At the HSE06-D3(BJ)//r2SCAN+rVV10 with a CCSD(T) cluster correction level, the etch step (*CH2)(*O)2SiF + HF(g) + NH3(g) → (*CH2)(*O)SiF2 + *OH + NH3(g) (HF breaking the Si-O back bond, with NH3 as the proton's relay; CH2 in place of one of the site's O neighbours) on single-silanol-terminated (101) surface of α-cristobalite SiO2 with a hydroxyl density of 4.9 nm⁻² (1.63 nm² supercell) (remark: not checked against measurements) shows a reaction energy ΔE_r (free reactants → free products) of 0.28 eV and an energy change on forming the adsorbed products from the separated reactants of -0.27 eV.
According to HSE06-D3//r2SCAN+rVV10, InMe3 adsorbed on Si(111), with one CH3 on each top Si atom (not dissociated, surface concentration 0.87E14 cm-2) (remark: not checked against measurements) has an adsorption energy (negative if bound) of -0.52 eV.
According to ωB97X-D3(BJ), the reactant complex of the gas-phase abstraction TiF4 + SiCl3 → TiF3 + SiCl3F (doublet) has an entropy change from the isolated reactants at 298 K and 1 bar of -131.6 J/(mol K), an overall charge on the first reactant's atoms by Hirshfeld (stockholder) partitioning of -0.11 e and a N_α − N_β on the first reactant fragment of 0.01.
According to HSE06 ΔSCF on r2SCAN+rVV10 geometries, a C atom (in C2H7NSi; bonded to 3 H and N; one of 2 alike) of the adsorbed product of the step N-H* + N-SiH(NMe2)2* → (N)2SiH(NMe2)* + HNMe2 (earlier: SiH(NMe2)3 binds at N-H and loses NMe2 as HNMe2) on β-Si3N4 (0001) facet functionalized with NH2 at 6.0/nm² and NH at 6.0/nm² (surface coverage 0.67 nm⁻²) (remark: not checked against measurements; the product may have lower forms) has a C 1s BE shift relative to C coordinated to 3 H and one N in tris(dimethylamino)silane (TDMAS) vapor of -1.17 eV.
At the HSE06 on r2SCAN+rVV10 geometries level, an unsupported (001) nanosheet comprising 6 cationic layers of orthorhombic Pca21-Hf0.5Zr0.5O2 (polar axis: c, cation order: alternating Hf/Zr planes, HF uptake per face: 2 per 26 Å² cell, face labels: by as-cut polarization) (remark: not checked against measurements; the film left that phase as it relaxed, and what it became depends on the search; sensitive to the arrangement of H) shows an E_vac(P+ face) − E_vac(P− face) of 0.00 eV.
According to CCSD(T)//ωB97X-D3(BJ), the electron-induced dipolar dissociation of gaseous VO2Br into O⁻ and VOBr⁺ (remark: not checked against measurements; some of this molecule's thresholds have a large triples correction) has an E_th (thermochemical, 0 K) of 13.00 eV.
According to r²SCAN, an O atom (bonded to 3 In and 1 Zn; 3.29 Å from the defect) at an O vacancy holding one H (charge -1; as H on metal; the missing O was bonded to 3 In and 1 Zn; nearest metals Zn at 1.8 Å, In at 1.8 Å, In at 2.2 Å, Zn at 2.9 Å and In at 3.2 Å) in amorphous In-Zn oxide (In:Zn = 2:1) (remark: such values missed their lab check; a learned potential made the glass; it may ionize in a larger cell; metals trap two of the electrons, and in HSE06 such forms are almost never as stable as charge +1) has an electric quadrupole coupling constant C_Q of the O-17 nucleus of -1.02 MHz and an asymmetry η_Q of the quadrupole coupling tensor of 0.71.
According to r2SCAN+rVV10, one helium atom on suspended defect-free monolayer 1H-MoS2 (at the top of the permeation barrier) has a distance from the centre plane of the sheet of 0.55 angstrom, a Bader net charge Q_He of -0.10 e, a shortest distance between the guest He and the Mo atoms of the sheet of 1.82 angstrom, a guest-induced pore widening (mean lateral shift of the nearest atoms away from the guest) of 0.16 angstrom, a maximum displacement of the membrane atoms of 0.20 angstrom and a membrane deformation energy of 1.08 eV.